Ga5P2AsSb2 (Imm2) by DFT (PBEsol) → calculated smallest valence-to-conduction band gap at the same k-point 0.172 eV
cesium mercury selenide Cs2HgSe2 (C2/m, #12), -1.2% biaxial strain parallel to (001) by DFT (PBEsol) → cell length a 15.72 Å, length of lattice vector b 5.545 Å, lattice constant c 4.761 Å, crystal density 4.997 g cm⁻³, average distance from each atom to its closest neighbor 2.919 Å, shortest Hg–X distance (X in the first shell) 2.429 Å
vanadium silver carbide V5AgC2 (Immm, #71) by hybrid DFT (HSE06) → calculated energy gap 0.0 eV
Ti3GeO (Cmcm, #63) by DFT (r2SCAN) → average volume per atom 13 Å³/atom
mercury zinc sulfide HgZn6S7 (R3m, #160) by hybrid DFT (HSE06) → calculated smallest valence-to-conduction band gap at the same k-point 2.007 eV, median ħω of optical transitions 7.222 eV
Co-Ag-Cu compound CoAgCu3 (R3m, #160) by vdW-DF-C09 (remark: doubtful: it includes the strain energy of another functional's geometry) → ΔE_f 0.2 eV/atom
Co-Ni-Sn compound Co2NiSn (P4/mmm, #123) by DFT (r2SCAN) (remark: doubtful: it relaxed to a cell whose proportions differ from the given one's by over 8%) → ΔE_f 0.1 eV/atom
cubic potassium hexachlorotellurate(IV), in the Rb2TeCl6 lattice by GW (G0W0@PBEsol) → calculated smallest valence-to-conduction band gap at the same k-point 4.394 eV